First-principles data

a collision-limit estimate on ωB97M(2)//PBE0-D3(BJ) predicts that the gas-phase reaction Pt(dmamp)2 → Pt(dmamp) + dmamp (dmamp: 1-dimethylamino-2-methyl-2-propoxo) (remark: not checked against measurements; far from the other functionals) has a log10 of an upper bound on the high-pressure rate constant in s⁻¹ (200 °C) of -37.9, a log10 of an upper bound on the high-pressure rate constant in s⁻¹ (300 °C) of -27.2 and a log10 of an upper bound on the high-pressure rate constant in s⁻¹ (400 °C) of -19.7.
rev-vdW-DF2 gives Cu(CH3N(CH3)CH2C(CH3)O) adsorbed on Cu(111) (remark: this method missed its lab check) a formation energy (against Cu(s), CH4(g), H2O(g), NH3(g) and H2(g)) of 4.73 eV.
r²SCAN+rVV10 gives the removal of one surface atom as SiF(g) on H-terminated Si(110) (one H per top Si atom) with 7.2 H per nm² replaced by F (1.25 nm² slab cell) (remark: not checked against measurements; an upper bound) a removal energy (at the easiest site found, with any ligands taken from the surface) of 5.43 eV.
optB88-vdW//rev-vdW-DF2 gives the surface step Ti(NH2)F2* + H* → Ti(NH2)F* + HF* on the N/Ti-terminated (100) face of TiN (remark: the same calculation in rev-vdW-DF2 missed its lab check; freeing the products takes more than this barrier; a reactant or product has no intact minimum) an activation barrier from the separately adsorbed reactants of 1.72 eV.
transition-state theory on r²SCAN+rVV10 gives MoCl5 adsorbed on a full inhibitor layer of butanethiol (bound by BuSH + OH* → C4H9S* + H2O; 4.1 per nm²) on amorphous WO3 with 4.1 × 10¹⁴ OH/cm² (model of W native oxide) (surface cell area 1.46 nm², p = 10 Pa) (remark: not checked against measurements; one patch of a glass that a learned potential made; with estimated vibrations) a log10 of the equilibrium fractional coverage by the intact molecule, ignoring reactions (400 °C) of -8.5.
r²SCAN gives an O atom (neighbours Ga at 1.85 Å (which has 4 O), In at 2.09 Å (6 O), In at 2.10 Å (6 O)) in amorphous 3:1:1 indium-gallium-zinc oxide (pristine, quenched model 1) (remark: not checked against measurements; a learned potential made the glass) an initial-state O 1s binding-energy shift (relative to its element's mean in the defect-free film) of -0.49 eV.
ωB97X-D3(BJ) predicts that gaseous Si2H5Cl⁺ (doublet, cation of: chlorodisilane) has a Si-H bond length of 1.472 Å, a Si-Si distance of 2.648 Å and a Si-Cl bond length of 1.989 Å.
r²SCAN gives an O atom (bonded to 1 In and 2 Ga; 3.68 Å from the defect) at an O vacancy (charge 0; the missing O was bonded to 2 In and 1 Zn; nearest metals Zn at 1.6 Å, In at 1.9 Å, In at 2.5 Å, Ga at 3.0 Å and Ga at 3.5 Å) in low-density a-InGaZnO4 (ρ = 4.75 g/cm³) (remark: not checked against measurements; a learned potential made the glass; with the core hole its sign may differ) an initial-state O 1s binding-energy shift (relative to its element's mean in the defect-free film) of 0.66 eV and an initial-state O 1s binding-energy shift (relative to the same atom without the defect) of 0.10 eV.
transition-state theory on r²SCAN+rVV10 predicts that the reaction Mo(cht)(CO)3 → Mo(cht)(CO)2* + CO (Mo(cht)(CO)3 = tricarbonyl(cycloheptatriene)molybdenum) at a full inhibitor layer of ethanol (bound by EtOH + OH* → C2H5O* + H2O; 5.4 per nm²) on amorphous Al2O3 with 7.2×10¹⁴ OH/cm² (surface cell area 1.11 nm², p = 10 Pa) (remark: not checked against measurements; from a constrained structure, not a true saddle; one patch of a glass that a learned potential made; the slab has a lower form; with estimated vibrations) has a log10 of the prefactor of the reaction from the adsorbed state in s⁻¹ (250 °C) of 11.8 and a log10 of the rate constant of the reaction from the adsorbed state in s⁻¹ (250 °C) of -38.7.
rev-vdW-DF2//r²SCAN+rVV10 gives the reaction H2O(g) → O(surface) + H2(g) on slab of Si0.5Ge0.5(100)-(2×1) with each dimer atom's dangling bond saturated by one H and a further 1.6 O atoms adsorbed per nm² (1.23 nm² slab cell) (remark: r2SCAN+rVV10 missed its lab check on metals; a rebuilt layer, which a real surface needn't reach; one random arrangement of the alloy) a mean reaction energy (from zero up to this coverage) of -1.07 eV.
PBEsol ΔSCF on r²SCAN+rVV10 geometries gives a Ge atom (in GeH3; bonded to 3 H, and to 3 Ru of the surface) of reacted GeH4 (split into GeH3 (on Ru) and H (on Ru)) on Ru(0001)-(2×2) with 0.25 ML of O in hcp sites (surface coverage 0.99 nm⁻²) (remark: not checked against measurements; a 3p hole stands in for the 3d one; other products may be lower) a core-level Ge 3d5/2 binding-energy shift (relative to Ge bonded to 4 H in gaseous GeH4, after adding the adsorbate-free surface's work function) of -2.29 eV.
r²SCAN+rVV10 predicts that the reaction O-H* + Ru(cymene)(chd) → O-Ru(chd)(cymene·H)* (Ru(cymene)(chd) = (1,3-cyclohexadiene)(p-cymene)ruthenium) at a full inhibitor layer of acetic acid (bound by AcOH + OH* → C2H3O2* + H2O; 3.4 per nm²) on amorphous SiO2 with 4.1×10¹⁴ OH/cm² (in-plane cell area 1.45 nm²) (remark: an unconfirmed saddle; one patch of a glass that a learned potential made; the slab has a lower form) has a reacting H-C distance at the transition state of 1.42 Å, a reacting Ru-O distance at the transition state of 2.49 Å, a reacting O-H distance at the transition state of 1.34 Å and a reacting Ru-C distance at the transition state of 2.21 Å.
vdW-DF2 predicts that hexafluoroacetylacetone (enol) adsorbed on bare RuAl(110) (undissociated, 1.00 molecules/nm²) has a shortest bond from adsorbate C to surface Ru of 2.18 Å.
ωB97X-D3(BJ) gives the gas-phase protolysis TaF5 + CH3OH → Ta(CH3O)F4 + HF a reaction entropy at 298 K and 1 bar of -4.3 J/(mol K) and a zero-point contribution to the reaction enthalpy of -6.0 kJ/mol.
HSE06-D3//r²SCAN+rVV10 predicts that O3/fluorinated m-HfO2(-111) (18.3 F nm⁻²) (undissociated, 0.76 molecules/nm²) (remark: not checked against measurements; the surface is metastable, as it has a lower form) has an adsorption energy (negative if bound) of -0.30 eV.
LAK on r²SCAN geometries predicts that an O atom (neighbours Zn at 1.93 Å (which has 4 O), In at 2.06 Å (3 O), In at 2.17 Å (5 O); 3.54 Å from the defect) at an O vacancy (charge +1; the missing O was bonded to 3 In; nearest metals In at 1.9 Å, In at 2.1 Å, In at 2.7 Å, Zn at 3.0 Å and Zn at 3.3 Å) in indium zinc oxide (amorphous, 1 In per 1 Zn) (remark: a learned potential made the glass; this form is never the stable one in HSE06) has a net s spin on the atom (in its PAW sphere) of 0.003 electrons and a net p spin on the atom (in its PAW sphere) of 0.070 electrons.
PBE0-D3(BJ) gives the gas-phase reaction SnH3(OH) → SnH2 + H2O a magnitude of the transition state's imaginary frequency of 1386 cm-1, a Sn-H distance in the transition state (breaking bond) of 1.765 Å, a Sn-O distance in the transition state (breaking bond) of 2.169 Å and a O-H distance in the transition state (forming bond) of 1.483 Å.
ωB97M-V//ωB97X-D3(BJ) predicts that the gas-phase dissociation InCl3(NCMe)⁻ (in loosely held pieces) → InCl3⁻ + MeCN (NCMe: acetonitrile) (remark: not checked against measurements) has a dissociation energy at 0 K of 0.50 eV.
PBE0-D3(BJ) on r²SCAN+rVV10 geometries gives the reaction B-C + HF → B-F + H-C of one molecule with one B-C bond in amorphous SiBCN network in which 8% of the atoms are hydrogen (simulation cell Si28B24N54C8H10) (site-averaged over 3 representative bonds) (remark: the same calculation in r2SCAN+rVV10 missed its lab check on reaction energies; the glass is a bond-switching model; this glass's gap and easiest reactions may be those of defects; many such bonds gave no path) a reaction energy (from the free gas and the empty glass, negative if favourable) of -0.70 eV.
vdW-DF2 gives SiBr4 on Ir(111) with one fcc-hollow O per four surface Ir atoms in a (2×2) arrangement (coverage 0.98 per nm², reacted: split into SiBr2 (on Ir and O) and 2 × Br (on Ir), 2 Br-Si bonds opened) (remark: not checked against measurements; other products may be lower) a reactive adsorption energy from the gas (negative if exothermic) of -2.00 eV.
r²SCAN predicts that zinc oxide (space group P6_3mc, No. 186) (wurtzite phase, under pure shear stress on the (10-10) plane in the [-12-10] direction) has a strain energy (at 21% shear strain) of 59.9 meV/atom, a strain energy (at 24.5% shear strain) of 77.9 meV/atom, a strain energy (at 26.2% shear strain) of 86.9 meV/atom and a strain energy (at 28% shear strain) of 95.7 meV/atom.
r²SCAN on r²SCAN+rVV10 geometries gives the reaction Si-N + H2O → Si-OH + H-N of one molecule with one Si-N bond in hydrogenated silicon-rich silicon nitride (SRN, a-SiN:H, H atomic fraction 13%) represented by Si52N56H16 (at one 1.73 Å bond picked as typical, with the attacked Si bonded to 1 H, 2 N and 1 Si, and the leaving N to 3 Si at angles of 108° and 127° to the bond) (remark: the same calculation in r2SCAN+rVV10 missed its lab check on reaction energies; the glass is a bond-switching model; the attacked bond doesn't fully break) a reaction energy (from the free gas and the empty glass, negative if favourable) of 0.67 eV.
PBE0-D3(BJ) gives the gas-phase reaction InBr → In + Br a In-Br distance to the leaving ligand in the reactant of 2.560 Å, a total Wiberg-Mayer bond order to the leaving ligand of 1.03, a relaxed force constant of the bond that breaks of 131 N/m, a Bader charge on the leaving ligand in the reactant of -0.64 e and an electronic dissociation energy to unrelaxed fragments of 405 kJ/mol.
ωB97M-V//ωB97X-D3(BJ) predicts that removal of a neutral OH fragment from IrO2(OH)2⁺ in vacuum to leave IrO2(OH)⁺ (remark: not checked against measurements; unsure, as CCSD(T) disagrees) has a dissociation energy at 0 K of 2.40 eV.
transition-state theory on RPBE with r²SCAN+rVV10's prefactor predicts that a Ni adatom on Ta(110) (remark: the same calculation in r2SCAN+rVV10 missed its lab check on barriers) has a rate per path of hopping in the easiest direction (25 °C) of 24000 s⁻¹, a rate per path of hopping in the easiest direction (100 °C) of 920000 s⁻¹, a rate per path of hopping in the easiest direction (250 °C) of 5.8e+07 s⁻¹ and a rate per path of hopping in the easiest direction (400 °C) of 5.8e+08 s⁻¹.
r²SCAN ΔSCF on r²SCAN+rVV10 geometries gives a Cl atom (in Cl2HSi; bonded to Si, and to Zr of the surface; one of 2 alike) of reacted SiHCl3 (split into Cl2HSi (on O and Zr) and Cl (on Zr)) on clean m-ZrO2(-111) (surface coverage 0.75 nm⁻²) (remark: its lab check passed, but had no case like this; other products may be lower) a core-level Cl 2p3/2 binding energy (from the vacuum level of the adsorbate-free surface, calibrated to one measured line) of 205.55 eV.
TASK on r²SCAN geometries predicts that Si (Fd-3m) doped with 1.56 at.% substitutional As (7.7×10²⁰ cm⁻³) (periodic dopants in the neutral charge state, lattice vectors of the r2SCAN-relaxed undoped host, spin-orbit effects omitted) (remark: the same calculation in HSE06 missed its lab check) has a Fermi level above the valence band edge of 1.231 eV, an optical effective mass of the electrons of 0.358 m_e and a unscreened plasma energy of 1.73 eV.
HISS predicts that H_i near the a-Al2O3/a-InGa3Zn2O8 interface (within amorphous Al2O3, 4.1 Å off interface 2, attached to 1 O in charge state q = +1, to 2 Al in charge state q = -1) (remark: one site in one model; shallow levels aren't counted) has a stable charge across the gap of amorphous InGa3Zn2O8 of 1 e.
ωB97M-V//r²SCAN+rVV10 predicts that the reaction C7H5O2* + H* → PhCOOH at a full inhibitor layer of benzoic acid (bound by PhCOOH + NH2* → C7H5O2* + NH3; 4.3 per nm²) on NH2/NH-terminated amorphous Si3N4 (4.3 NH2/nm², 4.3 NH/nm²) (in-plane cell area 1.16 nm²) (remark: r2SCAN+rVV10 missed its lab check on layers' densities and losses; its edge-sharing tetrahedra may be unusually reactive; one patch of a glass that a learned potential made; other bonds change too; the slab has a lower form) has a reaction energy (to the adsorbed products) of 2.61 eV, a reaction energy (to the separated products) of 3.85 eV and a desorption energy of the gaseous product of 1.23 eV.
r²SCAN+rVV10 predicts that a shorted capacitor of polar (Pca21) Hf0.5Zr0.5O2 (001) between Ir(001) electrodes (8 cation planes thick, ordered alloy, fcc Ir strained to fit the film, abrupt single-domain model, polarization counted from cubic fluorite) (remark: not checked against measurements; the electrode is strained by up to 7.4%; an electrode reconstructed) has an out-of-plane electric field in the film (negative if it opposes the polarization) of 2.7 MV/cm.
PBEsol on r²SCAN geometries gives V_Re at the I_2 basal-plane stacking fault on (0001) in rhenium (space group P6_3/mmc, No. 194) (remark: not checked against measurements; the reference site may not be converged) a segregation energy (on the site nearest the fault plane, negative if bound) of -0.002 eV and a segregation energy (on the lowest site near the fault, negative if bound) of -0.018 eV.
r²SCAN gives interstitial H near the interface of pseudomorphic Si0.5Ge0.5 on Si(001) (1.4 Å into the Si from interface 1, bonded to 2 Si at charge +1, bonded to 1 Si at charge -1) (remark: one site in one model; one charge is only metastable; the same calculation in HSE06 missed its lab check) a transition level above valence band of Si0.5Ge0.5 (0/-1) of -0.15 eV.